* uncovered (111) face of iridium, C atom (bonded to 3 H and C) of intact adsorbed (1,5-cyclooctadiene)(ethylcyclopentadienyl)iridium, surface coverage 0.63 nm⁻²: r2SCAN on r2SCAN+rVV10 geometries (remark: partly dissociated, with a bond stretched by over 18%) ground-state Bader charge of C 0.06 e
* amorphous InGaZnO4 with 6.9 OH per nm², band of the Si-O stretch of O bonded to Ga and Si (one mode per cell) at the reacting site before the step O-H* + O-Si(SiCl3)Cl2* → (O)2Si(SiCl3)Cl* + HCl (earlier: Si2Cl6 binds at O-H and loses Cl as HCl; SiCl3 = trichlorosilyl), 1.2 nm² cell: PBEsol (remark: one small patch, and a learned potential made the glass) avg. bond length (stretching bonds) 1.597 angstrom
* aqueous reaction of HF2⁻ and NH4⁺ with Si(NHSiH3)(OH)2-NHSiH3 (a model cluster for Si3N4) that breaks the Si–N bond, 3 more waters included explicitly, 1 mol dm⁻³ etchant with its components already associated, proceeds associatively: PBE0-D3(BJ)/SMD//B3LYP-D4 (remark: this method missed its lab check; ωB97M-V's Si-N barriers are far below those from measured etch rates) effective activation Gibbs energy at 25 °C (maximum rise above the lowest preceding minimum, reactants included) 50.9 kJ/mol, log10 of the per-bond transition state theory rate in s⁻¹ at 25 °C with 1 M preformed etchant complex 3.9
* rutile GeO2 in P42/mnm, Cr on Ge's site, charge +1, spin 1/2, about D2h symmetry, nucleus: Ge with 6 O at 1.87 to 1.96 Å, 3.46 Å from the atom with the most spin, mean of 4 alike: HSE06 net spin within the atom's Voronoi cell 0.003 electrons, spin-up minus spin-down s occupation in the atom's PAW sphere 0.001 electrons, PAW-sphere p spin population of the atom 0.002 electrons, d-orbital spin population in the atom's PAW sphere 0.001 electrons
* diamond(111), with one H on each top C atom, ordered monolayer of the alkyne C6H10 (C-H* + R-C≡CH → C-CH=CHR*, R = butyl), 5.21 molecules per nm², 2 per cell: rev-vdW-DF2 (remark: this kind of calculation missed its lab check; such changes were mostly too negative) Φ_coated − Φ_uncoated (step in E_vac at zero band bending) -0.46 eV
* In-Ga-Zn oxide (amorphous, 2:1:1 metal atomic ratio), In atom (bonded to 6 O; 3.88 Å from the defect) at an O vacancy holding one H (charge -1; as H on metal; the missing O was bonded to 2 In and 1 Ga; nearest metals In at 2.0 Å, In at 2.1 Å, Ga at 2.1 Å, Zn at 2.7 Å and Zn at 3.2 Å): r²SCAN (remark: not checked against measurements; a learned potential made the glass; it may ionize in a larger cell; metals trap two of the electrons, and in HSE06 such forms are almost never as stable as charge +1; without the cell's charged background, about 0.2 eV higher per unit of positive charge; with the core hole its sign may differ) initial-state chemical shift of the In 1s binding energy from its mean in the defect-free film 0.35 eV, defect-induced initial-state shift in the In 1s binding energy of the same atom 0.10 eV
* Si–N bond cleavage in Si(NH2)2(OH)-NHSiH3 (silicon nitride cluster model) via acid hydrolysis with aqueous H3O⁺, 1 explicit waters beyond the reactants, c(etchant) = 1 mol/L, associative: ωB97M-V/SMD//B3LYP-D4 (remark: this method missed its lab check; with so few waters the separated reactants lie too high, so the etchant seems too reactive) reactant-complex free energy at 25 °C, referenced to the free reactants -39.7 kJ/mol, first transition-state free energy referenced to the reactants at infinite separation (silicon–oxygen bond formation, 25 °C) -27.0 kJ/mol, relative free energy ΔG of the adduct IM1 at 25 °C (separated reactants taken as zero) -35.0 kJ/mol, ΔG‡ of TS2 (2 H transfers) measured from the separated reactants at 25 °C -0.7 kJ/mol, Gibbs free energy of the second intermediate (adduct) relative to the separated reactants at 25 °C -95.7 kJ/mol, free energy of the third transition state (2 hydrogen transfers) relative to the isolated reactants at 25 °C 4.0 kJ/mol
* corundum (aluminium oxide), Hf substitutional on Al paired with a vacant O site, ground-state configuration in each charge state: DD-r2SCAN (remark: the spin is unsure; the supercell may bias an open shell's anisotropy; not checked against measurements) change in formation energy per unit tensile biaxial strain in the (001) plane for charge state -1 with the Fermi level at the valence band maximum -360 meV/%, rate of change of the formation energy with uniaxial-stress tensile strain along [100], q = -1, Fermi energy at the valence band edge, lowest value over orientations -169 meV/%, maximum strain derivative of the defect formation energy over orientations, uniaxial tension along [100], charge state -1, Fermi level at the VBM -71 meV/%
* the reaction SiCH3* → CH3* + Si* on Si-terminated NbSi2(10-12) precovered with 9.8 C per nm², 1.53 nm² cell: rev-vdW-DF2 (remark: this method missed its lab check on clean surfaces' barriers; the surface itself rearranges; the layer rearranges into a lower form than its reference; the layer has a lower arrangement that the search missed; counts from the reactant's rearranged layer; the top may be too high, as its layer is in a higher form than the reactant's; the search may have missed a lower arrangement of the layer; may include a further rebuilding of the surface; the layer is metastable) transition-state energy relative to the adsorbed reactant 1.80 eV
* interstitial O near the SiO2/GaN interfaces on both polar faces, 0.2 Å into the GaN from interface 1, the Ga face, (0001), of GaN against SiO2, bonded to 2 Ga + 1 N at charge +2, bonded to 3 Ga at charge -2: HSE06 (remark: one site in one model; one charge is only metastable; this method missed its lab check) defect transition level above the valence band of GaN for charge +2 → +1, without lattice relaxation after the transition 0.92 eV, Franck-Condon relaxation energy in charge state +1 after the vertical transition from +2 1.32 eV, mass-weighted displacement ΔQ between charge states +2 and +1 3.5 amu^½ Å
* Aurivillius-phase SrBi2Ta2O9 in Cmc21, interstitial N: r2SCAN with HSE06 band edges (remark: a lower state may be missing) zero-phonon transition energy for electron capture by the q = +1 defect 1.98 eV, structural relaxation energy after a defect of charge +1 captures an electron 1.38 eV, ⟨ħω⟩ (e⁻ capture, initial q = +1) 63 meV, lower limit of the Huang-Rhys parameter for electron capture at q = +1 22.0, classical barrier for electron capture by multiphonon emission at a center of charge +1 0.06 eV
* gaseous CrCpF, name: (cyclopentadienyl)fluorochromium: B2GP-PLYP-D3(BJ)//ωB97X-D3(BJ) (remark: not checked against measurements; spin-contaminated) vertical ionisation energy (VIE) 7.30 eV
* BiSbTe3 in P2/m, #10, Zn substitutional on Sb, atomically ordered alloy: HSE06 minimum Zn–Te interatomic distance in charge state -1 2.62 angstrom, off-centre displacement of the Zn atom at charge -1 1.15 angstrom
* In at the Σ5 (310)[001] symmetric tilt grain boundary in fcc Rh, one solute atom per 0.91 nm²: PBEsol (remark: the same calculation in r2SCAN missed its lab check) lowest segregation energy, referenced to a substitutional site in bulk Rh (negative values favour segregation) -0.77 eV
* reaction Pt(CH3)2(Cp)* → Pt(CH3)2* + (Cp)* on Pt(111): RPBE//rev-vdW-DF2 (remark: an adsorbate's ring lies on the surface, and has nearly left its metal) transition-state energy relative to the adsorbed reactant 0.35 eV
* otherwise uncovered (110) surface of InAs, reaction AsH2* + H* → AsH* + H2(g) (elimination from an adsorbed fragment; the group's H leaves with the other site's H, and its As atom bonds to that site) at two bonded surface atoms (In-AsH2 and As-H), surface cell area 1.57 nm²: r2SCAN+rVV10 (remark: the surface rearranged as it relaxed) change in activation barrier due to zero-point energy -0.10 eV, zero-point energy correction to the reaction energy to the separated products -0.11 eV
* MoO2I(ads) on Mo(111): optB88-vdW//rev-vdW-DF2 (remark: the same calculation in rev-vdW-DF2 missed its lab check; a pose with a barely broken bond is lower; some starts fell apart, so it may be short-lived) binding energy to the surface (negative if bound) -7.00 eV, formation energy relative to Mo(s), HI(g), H2O(g) and H2(g) -5.56 eV
* unsupported (210) nanosheet comprising 8 cationic layers of antipolar Pbca-HfO2, 3 adsorbed H2O per face per 73 Å² surface unit cell, indices based on a 10.0 × 5.2 × 5.0 Å unit cell: one-shot HSE06 on r2SCAN+rVV10 orbitals and geometries (remark: not checked against measurements; sensitive to the arrangement of H; the k-mesh can miss a band edge) ionization energy averaged over both surfaces 7.08 eV, EA (average of both surfaces) 1.31 eV, calculated Eg (counting any surface states) 5.76 eV
* amorphous oxide of In and Zn in the atomic ratio 1:2, O atom (bonded to 1 In and 3 Zn at 1.94 to 2.19 Å), pristine, quenched model 6: LAK on r2SCAN geometries (remark: such values missed their lab check; a learned potential made the glass) ¹⁷O quadrupole coupling constant (C_Q) 2.51 MHz
* amorphous Ga-Zn oxide (Ga:Zn = 1:5), Zn atom (bonded to 3 O and 1 H; to 5 O without the defect; 1.68 Å from the defect) at an O vacancy holding two H (charge 0; as two H on metals; the missing O was bonded to 1 Ga and 3 Zn; nearest metals Ga at 1.6 Å, Zn at 2.1 Å, Zn at 2.2 Å, Zn at 3.0 Å and Zn at 3.5 Å): LAK on r2SCAN geometries (remark: such values missed their lab check; a learned potential made the glass; includes a lasting rearrangement of the glass) QCC C_Q for Zn-67 -23.7 MHz
* In-Ga-Zn oxide (amorphous, 3:2:1 metal atomic ratio), O atom (neighbours Ga at 1.87 Å (which has 4 O), Zn at 1.95 Å (4 O), In at 2.07 Å (4 O); 3.2 Å from the defect) at an O vacancy (charge +2; the missing O was bonded to 1 In and 2 Ga; nearest metals In at 1.9 Å, Ga at 2.2 Å, Ga at 2.7 Å, Ga at 3.4 Å and Ga at 3.5 Å): r²SCAN (remark: not checked against measurements; a learned potential made the glass; includes a lasting rearrangement of the glass; without the cell's charged background, about 0.2 eV higher per unit of positive charge; with the core hole its sign may differ) initial-state chemical shift of the O 1s binding energy from its mean in the defect-free film 0.57 eV, defect-induced initial-state shift in the O 1s binding energy of the same atom 0.71 eV
* ZB indium(III) phosphide, B substitutional on In paired with H at an interstitial site, charge state +1: r²SCAN (remark: such values missed their lab check, which had only other elements; one k-point can split like atoms by about 0.3 eV) initial-state P 2p core-level binding-energy shift relative to the perfect crystal, averaged over 3 atoms 2.3 Å from the defect center 0.70 eV, initial-state chemical shift of the phosphorus 2p binding energy for one atom 2.5 Å from the centre of the defect, referenced to the perfect lattice 0.41 eV, mean In 3d BE shift vs. defect-free bulk in the initial-state approximation (3 atoms 4.0 Å from the defect centre, lower-valued of 2 groups at this distance) 0.14 eV, In 3d BE(defective) − BE(pristine), initial state only, 5-atom mean for the higher-valued of 2 kinds of site at 4.0 Å from the defect centre 0.45 eV, initial-state In 3d core-level binding-energy shift relative to the perfect crystal, averaged over 3 atoms 4.5 Å from the defect center 0.34 eV
* transition state in the aqueous oxidation of the Si-H bond of SiH3-H by H2O2 with HCl, 3 further explicit waters, etchant at 1 mol/L, its parts already together, one-step oxidation; at this point: Si-O forms, H-O forms, Si-H breaks, O-O breaks and H transfer: ωB97M-V/SMD//B3LYP-D4 Si-H Wiberg bond order (bond to the leaving group) 0.70, intrinsic atomic orbital (IAO) charge on the Si center 0.73 e, IAO atomic charge on the departing H atom -0.13 e, Wiberg bond order of the Si–O bond being formed 0.37
* amorphous In-Zn oxide (In:Zn = 2:1), In atom (bonded to 5 O and 1 H; to 5 O without the defect; 1.87 Å from the defect) at interstitial H (charge -1; as H on metal; nearest metals In at 1.8 Å, In at 1.9 Å, Zn at 2.6 Å, In at 3.2 Å and Zn at 3.5 Å): HSE06 on r2SCAN geometries (remark: such values missed their lab check, which had only other elements; a learned potential made the glass; usually not the lowest form at this charge) ¹¹⁵In nuclear quadrupole coupling constant (C_Q) 124 MHz
* amorphous oxide of In and Ga in the atomic ratio 1:1, O atom (bonded to 3 In and 1 Ga; 3.17 Å from the defect) at interstitial H (charge -1; as H on metal; nearest metals In at 1.8 Å, In at 2.1 Å, Ga at 2.7 Å, In at 3.2 Å and Ga at 3.4 Å): HSE06 on r2SCAN geometries (remark: such values missed their lab check; a learned potential made the glass; usually not the lowest form at this charge; includes a lasting rearrangement of the glass) ¹⁷O quadrupole coupling constant (C_Q) 2.54 MHz
* germanium-I, Ga on a lattice site paired with N on a lattice site, at the measured lattice, charge -1, spin 1/2, about C3v symmetry, nucleus: Ge with 4 Ge at 2.45 to 2.46 Å, 9.67 Å from the atom with the most spin, mean of 3 alike: DD-PBE0 on HSE06 geometries (remark: the cell is far too small for this state; sensitive to the k-mesh) net spin within the atom's Voronoi cell 0.005 electrons
* titanium silicocarbide in P63/mmc, #194, Pd substitutional on Ti, most favorable crystallographically distinct site: RPBE on r2SCAN geometries (remark: not checked against measurements) solution energy of Pd relative to bulk Pd and bulk Ti 2.85 eV
* amorphous In-Ga-Zn oxide (In:Ga:Zn = 1:3:6), Zn atom (bonded to 4 O; 1.91 Å from the defect) at an O vacancy with one H 3.6 Å away (charge -1; as H on metal; the missing O was bonded to 4 Zn; the metals nearest to the vacant site are Zn at 1.6 Å, In at 1.6 Å, Zn at 1.9 Å, Zn at 3.3 Å and Zn at 3.5 Å): HSE06 on r2SCAN geometries (remark: such values missed their lab check; a learned potential made the glass; metals trap two of the electrons, and in HSE06 such forms are almost never as stable as charge +1; the sign means little, as η is near 1) QCC C_Q for Zn-67 -21.2 MHz
* layered hexagonal polymorph of ZnO (kept unbuckled) with sodium on 4.17% of the metal sites and 2.08% of the oxygen sites vacant for charge balance, stress-free, Zn46Na2O47 SQS supercell, one configuration: r2SCAN+rVV10 unit-cell volume per cation site 22.58 Å^3, c/a ratio 1.290
* bare Al(111), C atom (in C6MoO5; bonded to O and Mo; one of 5 alike) of reacted Mo(CO)6 (split into C6MoO5 (on Al) and O (on Al)), coverage 0.91 per nm²: PBEsol ΔSCF on r2SCAN+rVV10 geometries (remark: its lab check passed, but had no case like this; other products may be lower) C 1s core-level binding energy relative to EF (calibrated against one experimental peak) 286.16 eV
* amorphous oxide of Ga and Zn in the atomic ratio 5:1, Ga atom (bonded to 4 O; 3.75 Å from the defect) at an O vacancy holding two H (charge +2; as one H on metal and a hydroxyl; the missing O was bonded to 3 Ga; nearest metals Ga at 1.8 Å, Ga at 1.8 Å, Ga at 2.5 Å, Ga at 3.3 Å and Ga at 3.4 Å): r²SCAN (remark: such values missed their lab check; a learned potential made the glass) C_Q(⁷¹Ga) 13.2 MHz, quadrupolar asymmetry 0.89
* glassy GeS2, reaction S-S + CH3OH → S-OCH3 + H-S of one molecule with one S-S bond, at the bond site of the lowest-energy saddle point identified: r2SCAN+rVV10 (remark: barely checked against measurements; a learned potential made the glass; probably about 0.2 eV too low, to judge by coupled cluster on molecules; a higher saddle may lie on the way) energy barrier relative to the most stable pre-reaction complex at the bond 2.34 eV